At the harmonic transition-state theory on RPBE//rev-vdW-DF2 level, the elementary step CH₃CH₂I* ⟶ CH₂CH₂I* + H* on a Rh(111) surface precovered with hexafluoroacetylacetonate at 1.3 nm⁻² (1.57 nm² cell, hfac: hexafluoroacetylacetonate) (remark: any barrier to entering the layer is left out; further bonds break past the saddle) shows a base-10 logarithm of the reaction probability per incident gas molecule at 300 °C, if not blocked by the layer of -8.4.
According to LAK on r2SCAN geometries, an O atom (bonded to 3 Ga; 2.77 Å from the defect) at an O vacancy holding one H (charge -1; as H on metal; the missing O was bonded to 1 In, 1 Ga and 1 Zn; nearest metals Ga at 1.7 Å, In at 2.0 Å, Zn at 2.2 Å, Ga at 3.2 Å and Ga at 3.7 Å) in amorphous oxide with a metal composition of In:Ga:Zn = 1:4:1 (remark: such values missed their lab check; a learned potential made the glass; metals trap two of the electrons, and in HSE06 such forms are almost never as stable as charge +1) has an electric quadrupole coupling constant C_Q of the O-17 nucleus of 5.36 MHz.
According to LAK with a full core hole on r2SCAN geometries, an O atom (neighbours Zn at 1.92 Å (which has 4 O), Zn at 2.01 Å (4 O), Zn at 2.07 Å (4 O), Zn at 2.12 Å (5 O)) in amorphous In-Zn oxide (In:Zn = 1:5) (defect-free, quenched sample 6, 1 eV broadening, energy scale calibrated to ZnO's measured peak) (remark: not checked against measurements; a learned potential made the glass) has an absolute height of the 1st of 3 peaks in the oxygen K-edge absorption spectrum of 1.23 Mb, a peak absorption cross section at the oxygen K edge (2nd peak out of 3) of 0.59 Mb and an O K-edge XANES intensity at the top of peak 3 of 3 (as a cross section) of 0.45 Mb.
At the DD-PBE0 on HSE06 geometries level, the chlorine–fluorine complex (ClO–FO) in alpha-Al₂O₃ (charge -1, spin 1/2, about C1 symmetry, nucleus: Al with 5 O at 1.83 to 2.23 Å, 2.44 Å from the atom with the most spin) (remark: this charge is never the stable one) shows a quadrupole coupling constant C_Q(²⁷Al) of -15.6 MHz and a Voronoi spin population of the atom of 0.255 electrons.
According to RPBE on r2SCAN+rVV10 geometries, a shorted capacitor of polar (Pca21) Hf0.5Zr0.5O2 (001) on Ti-ended TiN(111) and under Ta-ended TaN(111) (8 cation planes thick, ordered alloy, rock-salt TiN and rock-salt TaN strained to fit the film, abrupt single-domain model, polarization counted from cubic fluorite, at the bottom electrode) (remark: the same calculation in r2SCAN+rVV10 missed its lab check; an electrode reconstructed; includes any change in the interface's bonding) has an n-type Schottky barrier for P away from the electrode relative to P toward it of 0.59 eV.
At the HSE06 on r2SCAN geometries level, a Zn atom (bonded to 4 O; 2.27 Å from the defect) at interstitial H (charge -1; as a hydroxyl; nearest metals Zn at 2.3 Å, Zn at 2.4 Å, Zn at 2.5 Å, In at 2.9 Å and Zn at 2.9 Å) in amorphous oxide with a metal composition of In:Ga:Zn = 5:1:6 (remark: such values missed their lab check; a learned potential made the glass; it may ionize in a larger cell; metals trap two of the electrons, and in HSE06 such forms are almost never as stable as charge +1; includes a lasting rearrangement of the glass) shows a C_Q(⁶⁷Zn) of 8.3 MHz.
According to r²SCAN, W-substituted R3m InGaZnO₄ (Ga-site fraction 6.25%, dopant density 7.7×10²⁰ cm⁻³) (layered host with Ga and Zn in separate planes, neutral periodic dopants, undoped r2SCAN lattice kept, Wyckoff site symmetry 3m, no SOC) (remark: the same calculation in HSE06 missed its lab check; another form is close in energy, and other methods may prefer it) has a theoretical shift in bandgap energy from the undoped to the doped crystal (host-like band edges) of 0.035 eV.
At the GGA-PBEsol level, anatase TiO₂ with 4 Ti replaced by V and 1 Ti vacancy per 12 f.u. (energetically preferred among sampled configurations, mechanically free, P1 structure, axes a ≤ b of the anatase parent cell) (remark: not checked against measurements; the cell is polar, so this may be a frozen ferroelectric's response; includes local shifts around the defects) shows a P_ionic from formal oxidation states of 15.5 μC/cm².
At the B3LYP-D4/C-PCM level, the second transition state in the aqueous cleavage of the Si-O bond of SiF-O at a corner of the cube Si8O12, whose other corners bear H (a cluster model of SiO2) by OH⁻ (3 further explicit waters, etchant at 1 mol/L, associative path; at this point: Si-O breaks) shows a Si–O_LG distance (LG: leaving group) of 2.350 angstrom and a magnitude of the imaginary frequency ν‡ of 179 1/cm.
At the r2SCAN with a full core hole level, the O atom (of those within 4 Å) whose 1s level changes most at an O vacancy (charge 0) in amorphous InGaZnO4 (cooled at 270 K/ps) (remark: such values missed their lab check; a learned potential made the glass; some sites may ionize in a larger cell; some sites aren't minima in HSE06; some sites include a lasting rearrangement of the glass) shows a mean shift of the O K-edge absorption onset for the 3 sites coordinated by 2 In and 2 Zn, relative to the same atom in the defect-free structure of -0.21 eV, an edge-onset shift of the O K-edge X-ray absorption, same atom with versus without the defect, mean over 4 sites bonded to 3 In of -0.38 eV, an O K-edge NEXAFS onset shift from the defect-free reference at the same atom, averaged over 3 sites with 1 In, 1 Ga and 1 Zn nearest neighbors of -0.39 eV, an O K-edge absorption centroid shift relative to the same atom without the defect, averaged over 32 sites of -0.05 eV, a minimum signed shift among 32 sites of the O K-edge NEXAFS centroid from that of the same atom in the defect-free cell of -0.41 eV and a shift in the centre of gravity of the O K-edge absorption with respect to the same atom in the absence of the defect, maximum across 32 sites of 0.28 eV.
According to HSE06 on r2SCAN geometries, an amorphous oxide with a metal composition of In:Ga:Zn = 2:1:1 (no defects introduced) (remark: such values missed their lab check; a learned potential made the glass) has a mean size of the quadrupole coupling C_Q of ⁶⁷Zn, highest of 8 quenched samples of 26.8 MHz, a sample-to-sample 1σ of the mean ⁶⁷Zn quadrupolar coupling strength C_Q, 8 quenched samples of 2.2 MHz, a mean size of the quadrupole coupling C_Q of ⁷¹Ga, mean over 8 quenched samples of 16.7 MHz, a gallium-71 mean absolute C_Q (min of 8 quenched samples) of 14.4 MHz, an average magnitude of the ⁷¹Ga quadrupole coupling constant C_Q, maximum of 8 quenched samples of 18.2 MHz and a 1σ spread in mean magnitude of C_Q for ⁷¹Ga between 8 independently quenched samples of 1.2 MHz.
At the r2SCAN+rVV10 level, monoclinic (P21/c) HfO2 with Al on 12.5% of the cation sites and Mo on 6.25% of the cation sites (stress-free, one quasi-random Hf26Al4Mo2O64 cell) shows a crystal density of 9.217 g/cm^3 and an effective polar phonon wavenumber of 316 1/cm.
According to binary-encounter-Bethe (BEB) theory on G0W0 levels//ωB97X-D3(BJ), gaseous CH2ClCH2Cl (name: 1,2-dichloroethane) (remark: this method missed its lab check) has a σ_max (total electron-impact ionization) of 12.2 Å².
According to ωB97M-V//ωB97X-D3(BJ), the gas-phase dissociative ionization e⁻ + IrCp(vtms)(CO) → IrCp(CO)⁺ + SiMe3(vinyl) + 2 e⁻ (vtms: vinyltrimethylsilane) (remark: not checked against measurements) has a minimum energy thermochemically required for the reaction at 0 K of 9.58 eV.
According to r2SCAN with half a core hole, an O atom (neighbours Zn at 2.00 Å (which has 4 O), Zn at 2.00 Å (4 O), Zn at 2.09 Å (4 O), In at 2.16 Å (5 O); 3.21 Å from the defect) at an O vacancy (charge 0; the missing O was bonded to 2 In and 2 Zn; nearest metals In at 1.5 Å, In at 2.0 Å, Zn at 2.5 Å, Zn at 2.9 Å and Zn at 3.0 Å) in amorphous In-Zn mixed oxide with a molar In-to-Zn ratio of 1:3 (remark: such values missed their lab check; a learned potential made the glass; includes a lasting rearrangement of the glass) has a chemical shift of the O K absorption edge onset vs. the same atom with the defect absent of 0.27 eV and an O K-edge absorption centroid shift relative to the same atom without the defect of -0.08 eV.
According to LDA on r2SCAN+rVV10 geometries, a shorted metal-ferroelectric-metal structure of Pca2_1 Hf₀.₅Zr₀.₅O₂(001) with W(110) as top and bottom electrodes (8 cation planes thick, ordered alloy, bcc W strained to fit the film, abrupt single-domain model, polarization relative to cubic fluorite, Ti replacing the metal in the top electrode's first plane) (remark: not checked against measurements; a band edge is near the Fermi level in r2SCAN+rVV10, so carriers may spill into the film; electrons in the film probably pin an interface's barrier; such voltages were far off in lab checks, mostly with the wrong sign) has a V_built-in (top-electrode minus bottom-electrode electron barrier, zero electric displacement) of -0.83 V.
At the r²SCAN level, an unsupported (111) film with a thickness of 0.76 nm, made of CoSi in P2₁3, No. 198 (12-layer film with dissimilar terminations: Co on top, cut 0.71 Å above the Si layer below it, 3 O/nm² adsorbed as an ordered layer on the top surface) (remark: magnetic here, unlike the bulk, perhaps spuriously) shows a relaxed d_1,2 (top layer = 1) of 0.307 angstrom, a relaxed d_2,3 (top layer = 1) of 0.903 angstrom and a relaxed d_3,4 (top layer = 1) of 0.897 angstrom.
At the LAK on r2SCAN geometries level, an In atom (neighbours O at 2.09, 2.14, 2.17, 2.23 and 2.46 Å; H at 1.83 Å; nearest metal Zn at 2.80 Å; 1.83 Å from the defect) at an O vacancy holding two H (charge 0; as two H on metals; the missing O was bonded to 3 In and 1 Zn; nearest metals Zn at 1.9 Å, In at 2.1 Å, In at 2.2 Å, In at 2.8 Å and In at 3.0 Å) in amorphous In-Zn oxide (In:Zn = 1:1) (remark: such values missed their lab check, which had only other elements; a learned potential made the glass; the sign means little, as η is near 1) shows a C_Q (e²qQ/h) of ¹¹⁵In of 217 MHz and an EFG tensor asymmetry of 0.99.
At the rev-vdW-DF2//r2SCAN+rVV10 level, the etch step (*Ge)(*GeH)2GeBr + HF(g) → (*Ge)(*GeH)GeBrF + *GeH2 (HF breaking the Ge-Ge chain bond) on H-terminated Ge(110) (one H per surface Ge atom) (periodic slab with a lateral area of 1.36 nm²) (remark: r2SCAN+rVV10 missed its lab check on barriers) shows an activation barrier relative to the adsorbed reactants of 2.28 eV, a transition-state energy relative to the separated reactants of 2.02 eV and a backward barrier of 0.97 eV.
According to LC-ωPBE-D3(BJ)/SMD//B3LYP-D4 with no outer waters, the aqueous conversion of [Zr(C6H5O)(OH)(H2O)6]²⁺ (dodecahedral, singlet, ligand bound by 1 phenolic O) to [Zr(C6H5O)(OH)(H2O)5]²⁺ (pentagonal bipyramidal, singlet, ligand bound by 1 phenolic O) (balanced by liquid water; ligand, in any protonation state: phenolate) (remark: not checked against measurements) has a standard-state Gibbs free energy change (25 °C) of 6.6 kJ/mol.
According to rev-vdW-DF2, the band of the symmetric C-H stretch of CH3 bonded to Si (3 modes per cell) at the reacting site before the step O-SiMe3* + BCl3 → O-BCl2* + SiMe3Cl (earlier: SiMe3(NMe2) binds at O-H and loses NMe2 as HNMe2) on low-cristobalite SiO₂(101) (single-silanol coverage: 4.9 nm⁻²) (lateral cell size 1.6 nm²) has a mean length of the bonds involved in the stretch of 1.103 angstrom.
At the r2SCAN with a full core hole level, an O atom (neighbours Ga at 1.82 Å (which has 4 O), In at 2.05 Å (5 O), In at 2.15 Å (6 O); 1.91 Å from the defect) at an O vacancy (charge +2; the missing O was bonded to 2 In, 1 Ga and 1 Zn; nearest metals In at 2.3 Å, In at 2.6 Å, Zn at 2.7 Å, Ga at 2.7 Å and In at 3.4 Å) in amorphous In-Ga-Zn oxide (In:Ga:Zn = 2:3:1) (remark: such values missed their lab check; a learned potential made the glass) shows a chemical shift of the O K absorption edge onset vs. the same atom with the defect absent of 0.44 eV and an O K-edge absorption centroid shift relative to the same atom without the defect of 0.16 eV.
At the r2SCAN+rVV10 level, one CH4 molecule in As₂Se₃ in non-crystalline form (at the transition state in the bottleneck of one simulation cell, centered 2.2 Å from the nearest atom of the unperturbed glass, shortest contact H···As 2.57 Å) (remark: a learned potential made the glass; one of the path's saddles is unconfirmed, so the barrier may be too low; a lower path may be missing) shows a net charge of the molecule from Bader analysis of -0.04 e, a maximum bond length in the molecule of 1.094 angstrom, a largest single-atom displacement of the glass network of 1.67 angstrom and a ΔE_strain of the amorphous host of 1.03 eV.
According to harmonic transition-state theory on RPBE//rev-vdW-DF2, the reaction Al(N(CH3)2)2(CH3O)* → Al(N(CH3)2)2* + CH3O* on Al-terminated D023-ZrAl3(110) has a log10 of the forward rate coefficient in s⁻¹ at 200 °C of 7.3, a log10 of the forward rate coefficient in s⁻¹ at 300 °C of 8.5, a log10 of the forward rate coefficient in s⁻¹ at 400 °C of 9.3, a log10(k_rev/s⁻¹) at 300 °C, per site at unit coverages of 6.3 and a log10 of the reactive sticking probability at 300 °C of 0.0.
At the r2SCAN+rVV10 level, the (213̄0) 180° domain wall in wurtzite CuBr (stepped IDB* (a kink each 2½ cells), propagating through movement of those kinks) (remark: not checked against measurements; the cell's two walls may interact; the functionals may have ended in unlike forms of the wall) shows a DW energy of -15.6 mJ/m².
According to HSE, the tungsten–hydrogen complex (W_Hf–Hᵢ) in m-HfO₂ (overall spin moment 0 μB when the defect charge is +3, 1 μB when it is +2) (remark: the pair isn't bound at some charges; from an extrapolated curve; such barriers missed their lab check, and real ones can be far lower) has a classical electron trapping barrier from configuration-coordinate potential energy curves, defect charge +3 before capture of 1.27 eV.
According to HSE, a complex of one oxygen vacancy and 2 hydrogen atoms near the interface of amorphous Al₂O₃ with the β-Ga₂O₃(2̄01) substrate (at a depth of 3.3 Å inside the β-Ga₂O₃, measured from interface 1) (remark: one site in one model; its depth differs with its charge) has a net spin moment, q = +2 of 0.00 Bohr magnetons.
At the rev-vdW-DF2 level, interstitial N in the subsurface region of the Si-terminated MnP-type RhSi(011) surface (axes b < a < c, weakest-bound N of an adlayer of 5.1 atoms/nm² (4 per cell) moved below the surface to its most stable site 2.15 to 4.3 Å deep, other N atoms left on the surface) shows a N vibrational frequency (lowest of three modes, frozen lattice) of 326 1/cm, a wavenumber ν̃ of the second highest of three localised nitrogen vibrations in a static lattice of 482 1/cm and a highest of the three N normal-mode frequencies in a rigid host of 696 1/cm.
At the HSE06 ΔSCF on r2SCAN+rVV10 geometries level, a Si atom (bonded to N and 3 C) of intact adsorbed trimethyl(pyrrolidino)silane on surface-hydroxylated anatase TiO₂(001) (4.7 OH_t/nm²) (0.78 nm⁻² coverage) (remark: its lab check passed, but had no case like this; the real surface's full reconstruction is left out; at best metastable, as a reacted form is lower) shows a Si 2p3/2 binding energy (referenced to the vacuum level of the adsorbate-free surface, calibrated to one measured line) of 105.95 eV.
According to r²SCAN, an O atom (neighbours Ga at 1.91 Å (which has 5 O), In at 2.07 Å (5 O), In at 2.17 Å (5 O); 2.17 Å from the defect) at an O vacancy (charge 0; the missing O was bonded to 3 In and 1 Ga; nearest metals In at 1.8 Å, In at 2.0 Å, Ga at 2.1 Å, In at 2.7 Å and Ga at 3.7 Å) in amorphous In-Ga mixed oxide with a molar In-to-Ga ratio of 3:1 (remark: not checked against measurements; a learned potential made the glass; it may ionize in a larger cell; with the core hole its sign may differ) has an O 1s XPS binding energy shift (initial-state approximation) referenced to the mean of all O sites in the defect-free film of 0.28 eV and a defect-induced initial-state shift in the O 1s binding energy of the same atom of 0.34 eV.
At the HSE level, the magnesium–zinc complex (MgIn–ZnIn) in bixbyite In₂O₃ (ground-state structure at each charge state q) (remark: not checked against measurements) shows a minimum principal component of the elastic dipole tensor for q = 0 (positive = expansive) of -11.8 eV, a second-largest principal component of the elastic dipole tensor for charge state 0 (positive if the defect expands the lattice) of -7.2 eV and a P_1 in the 0 charge state (elastic dipole principal values ordered P_1 ≥ P_2 ≥ P_3, positive for dilatation of the crystal) of -3.5 eV.
At the HSE06 at r2SCAN's lattice level, the silicon–strontium complex (SiZr–SrZr) in m-ZrO₂ (q = -2, point group C1) (remark: the structure may be metastable in r2SCAN) shows an interatomic distance d_Si–O from the defect Si, averaged over 4 adjacent O atoms of 1.640 angstrom.